Simulation summary

ZnSnSbP (Cc)
functional: r2SCAN+rVV10
K_0: 61 GPa